According to HSE06 on r2SCAN geometries, an O atom (bonded to 2 Ga and 2 Zn; 2.30 Å from the defect) at an O vacancy holding one H (charge +1; as H on metal; the missing O was bonded to 1 Ga and 2 Zn; nearest metals Ga at 1.5 Å, Zn at 2.0 Å, Zn at 2.6 Å, Ga at 2.9 Å and Ga at 2.9 Å) in amorphous InGaZnO4 quenched at 3 K/ps (remark: such values missed their lab check; a learned potential made the glass; includes a lasting rearrangement of the glass) has a C_Q (e²qQ/h) of ¹⁷O of 3.48 MHz.